formula & space group & system & theory & remark & result \\
\hline
ordered In0.5Al0.5Te & R3m & - & DFT-PBEsol & without LO-TO splitting & highest zone-center phonon frequency 279 cm-1 \\
KCsS & P4/nmm & (100) slab, film 15.1 angstroms in thickness & r2SCAN+D3(BJ) & - & ionization energy 3.0 eV \\
Zn2HgCdTe4 & P-4m2 & - & DFT (r2SCAN) & - & lattice constant a 4.467 Å; lattice constant c 12.75 Å \\
Co2Fe3Mn & Cmmm & (010) slab, film 11.9 angstroms in thickness & DFT (LDA) & - & computed band gap 0.0 eV \\
La2ZnPtO6 & R-3 & neutral O vacancy, 30-atom cell, from the pure elements & DFT (r2SCAN) & - & formation energy 3.0 eV \\
Fe6BSi2 & P31m & neutral Fe vacancy (13-fold site), 27-atom cell & DFT (r2SCAN) & - & density of states within about 0.4 eV of the Fermi level 0.469 states/eV per atom; spin polarisation near the Fermi level -54.91 %; net spin moment of the cell 37.72 μB; largest spin moment on one atom 2.512 μB \\
Zr4Co & Ibam & (010) surface, 6.3 Å film & DFT-PBEsol & - & work function 3.6 eV \\
Mo4NbSSe9 & - & two-dimensional structure & MGGAC & doubtful & work function 5.9 eV \\
ZrHf2C2N & P3m1 & (11-20) slab, film 4.9 angstroms in thickness & DFT (r2SCAN) & - & surface energy 3.7 J/m2 \\
Zr3NbC4 & Cmmm & neutral Zr vacancy (site 1 of 2), 32-atom cell & DFT (r2SCAN) & - & density of states within about 0.4 eV of the Fermi level 0.218 states/eV per atom \\
Ag4GaSn & C2/m & neutral Ga vacancy, 24-atom cell, from the pure elements & DFT (LDA) & doubtful: it includes the strain energy of another functional's geometry & formation energy 1.3 eV \\
Ir3Se2Te4 & C2/m & - & hybrid DFT (HSE06) & doubtful: it includes the strain energy of another functional's geometry & formation energy -0.5 eV/atom \\
MnCaF6 & Fm-3m & - & BEEF-vdW & - & computed widest gap near the Fermi level 2.437 eV; computed gap between filled and empty levels 2.437 eV \\
Ge2MnSe4 & R-3m & Ta_Mn, 1 of 4 replaced & DFT-PBEsol & doubtful: it includes the strain energy of another functional's geometry & substitution energy -0.3 eV \\
V2GaB & R3m & - & SevenNet-l3i5 (machine-learned potential) & - & volume 12 Å³/atom \\
NbCuSn & Pnma & (010) surface, 7.8 Å film & DFT-PBEsol & - & work function 4.3 eV \\
Ga2SrB2O7 & Cmcm & V_Ga^{×}, supercell of 48 atoms & r2SCAN+D3(BJ)-ATM & - & net spin moment of the cell 3 μB; largest spin moment on one atom 0.727 μB \\
AlSiS3 & P-31m & - & rev-vdW-DF2 & - & elastic constant C33 36.71 GPa; elastic constant C44 5.34 GPa; highest zone-centre vibration of the computed cell 599.6 cm⁻¹; Poisson's ratio (Hill average) 0.266 \\
NbMnCdZnO6 & P1 & - & DFT (r2SCAN) & - & volume 11 Å³/atom \\
Hg4MgSTeSe3 & Pm & - & PET-MAD-S 1.6 (machine-learned potential) & - & bulk modulus 45 GPa \\
B2 ruthenium monosilicide & - & Re_Si, 1 of 16 replaced & MS-PBEl & - & substitution energy 3.8 eV \\
Ni3Ti3GeSi2 & - & (10-10) surface slab, ~10 Å thick, indexed on the ordered crystal's axes & vdW-DF3-opt1 & - & density of states within about 0.2 eV of the Fermi level 0.759 states/eV per atom \\
InMgLi2 & Fm-3m & (110) slab, film 7.0 angstroms in thickness & hybrid DFT (HSE06) & - & density of states within about 0.2 eV of the Fermi level 0.392 states/eV per atom \\
CuMn2As2O8 & P-1 & V_O^{×} (site 4 of 4), 26-atom supercell, referenced to the pure elements & vdW-DF2 & doubtful: it includes the strain energy of another functional's geometry & formation energy 2.5 eV \\